DFT results

thermal ALD of Al3Sc on Al/Sc-terminated Al3Sc(111) from Sc(acac)3, then Al(C2H5)3, doses: 10 Pa for 2 s then 100 Pa for 10 s, with 5 s purges, acac: acetylacetonate | a mean-field microkinetic model on r2SCAN+rVV10//rev-vdW-DF2 (worse than guessing on published processes) (remark: this model missed its lab check; the model has no sink for the precursor's carbon, so any that stays limits growth; no growth of Al3Sc, with solid C favoured; that may be false, as this functional puts deposition too far uphill; not yet steady) | net Al atom uptake per ALD cycle at 300 °C: 0.00 atoms/nm² | net Sc atom uptake per ALD cycle at 300 °C: 0.00 atoms/nm²
thermal ALD recipe for RhAl on RhAl(110) (Al/Rh termination, pulse 1: Rh(acac)3, pulse 2: Al(C<sub>2</sub>H<sub>5</sub>)<sub>3</sub>), doses: 10 Pa for 2 s then 100 Pa for 10 s, with 5 s purges, acac: acetylacetonate | a mean-field microkinetic model on r2SCAN+rVV10//rev-vdW-DF2 (worse than guessing on published processes) (remark: this model missed its lab check; the model has no sink for the precursor's carbon, so any that stays limits growth; no growth of RhAl, with solid Al2O3 favoured; that may be false, as this functional puts deposition too far uphill; the co-reactant alone keeps depositing its own metal; not yet steady) | net Al atom uptake per ALD cycle at 300 °C: 0.25 atoms/nm² | net Rh atom uptake per ALD cycle at 300 °C: 0.00 atoms/nm²
thermal ALD of Al<sub>3</sub>Ti on Al-terminated Al<sub>3</sub>Ti(110) using Ti(C<sub>6</sub>H<sub>6</sub>)<sub>2</sub>, Al(CH<sub>3</sub>)<sub>2</sub>Cl and H<sub>2</sub> in sequence, doses: 10 Pa for 2 s then 100 Pa for 10 s then 100 Pa for 10 s, with 5 s purges | a mean-field microkinetic model on r2SCAN+rVV10//rev-vdW-DF2 (worse than guessing on published processes) (remark: this model missed its lab check; the model has no sink for the precursor's carbon, so any that stays limits growth; the cycles deposit an excess of the co-reactant's metal, with solid C favoured; the co-reactant alone keeps depositing its own metal) | net Al atom uptake per ALD cycle at 300 °C: 3.6 atoms/nm² | net Ti atom uptake per ALD cycle at 300 °C: 0.00 atoms/nm² | net Al atom uptake per ALD cycle at 400 °C: 460 atoms/nm² | net Ti atom uptake per ALD cycle at 400 °C: 0.00 atoms/nm²
thermal ALD of TiAl on Al-terminated γ-TiAl(110) from TiCpCl3, then Al(N(CH3)2)3, then H2, doses: 10 Pa for 2 s then 100 Pa for 10 s then 100 Pa for 10 s, with 5 s purges | a mean-field microkinetic model on optB88-vdW//rev-vdW-DF2 (worse than guessing on published processes) (remark: this model missed its lab check; the model has no sink for the precursor's carbon, so any that stays limits growth; saturation is unsure, as dense layers rebuild the surface; no growth of TiAl, with solid TiC favoured; that may be false, as this functional puts deposition too far uphill; not yet steady) | net Al atom uptake per ALD cycle at 300 °C: -0.041 atoms/nm² | net Ti atom uptake per ALD cycle at 300 °C: 0.00 atoms/nm² | net Al atom uptake per ALD cycle at 400 °C: 0.00 atoms/nm² | net Ti atom uptake per ALD cycle at 400 °C: 0.0055 atoms/nm²
thermal ALD of Al<sub>3</sub>Ta on Al-terminated Al<sub>3</sub>Ta(110) using TaCl<sub>5</sub>, Al(CH<sub>3</sub>)<sub>3</sub> and H<sub>2</sub> in sequence, doses: 10 Pa for 2 s then 100 Pa for 10 s then 100 Pa for 10 s, with 5 s purges | a mean-field microkinetic model on optB88-vdW//rev-vdW-DF2 (worse than guessing on published processes) (remark: this model missed its lab check; saturation is unsure, as dense layers rebuild the surface; no growth of Al3Ta, with solid TaC favoured; that may be false, as this functional puts deposition too far uphill; not yet steady; a gap in growth may be false, as a full layer can jam in the model) | net Al atom uptake per ALD cycle at 200 °C: 0.00 atoms/nm² | net Ta atom uptake per ALD cycle at 200 °C: 0.00 atoms/nm²
CoAl-on-CoAl(110) atomic layer deposition (thermal, Al/Co-terminated substrate, Co(C5H7O2)3 → Al(CH<sub>3</sub>)<sub>3</sub> → H<sub>2</sub>), doses: 10 Pa for 2 s then 100 Pa for 10 s then 100 Pa for 10 s, with 5 s purges, acac: acetylacetonate | a mean-field microkinetic model on RPBE//rev-vdW-DF2 (worse than guessing on published processes) (remark: this model missed its lab check; the model has no sink for the precursor's carbon, so any that stays limits growth; no growth of CoAl, with solid C favoured; that may be false, as this functional puts deposition too far uphill; not yet steady) | net Al atom uptake per ALD cycle at 200 °C: 0.00 atoms/nm² | net Co atom uptake per ALD cycle at 200 °C: 0.00 atoms/nm²
thermal ALD of CuAl2 on Al-terminated θ-CuAl2(001) from Cu(dmap)2, then Al(CH3)3, then H2, doses: 10 Pa for 2 s then 100 Pa for 10 s then 100 Pa for 10 s, with 5 s purges, dmap: 1-dimethylamino-2-propoxide | a mean-field microkinetic model on r2SCAN+rVV10//rev-vdW-DF2 (worse than guessing on published processes) (remark: this model missed its lab check; the precursor already loosens a ligand as it lands; the model has no sink for the precursor's carbon, so any that stays limits growth; saturation is unsure, as dense layers rebuild the surface; self-limited growth, off the film's composition; not yet steady) | net Al atom uptake per ALD cycle at 200 °C: 0.13 atoms/nm² | net Cu atom uptake per ALD cycle at 200 °C: 0.94 atoms/nm²
thermal ALD of IrAl on Al/Ir-terminated IrAl(110) using Ir(CH<sub>2</sub>CHCH<sub>2</sub>)<sub>3</sub>, Al(CH<sub>3</sub>)<sub>3</sub> and H<sub>2</sub> in sequence, doses: 10 Pa for 2 s then 100 Pa for 10 s then 100 Pa for 10 s, with 5 s purges | a mean-field microkinetic model on rev-vdW-DF2 (worse than guessing on published processes) (remark: this model missed its lab check; the model has no sink for the precursor's carbon, so any that stays limits growth; self-limited growth, off the film's composition) | net Al atom uptake per ALD cycle at 200 °C: 0.043 atoms/nm² | net Ir atom uptake per ALD cycle at 200 °C: 1.4 atoms/nm²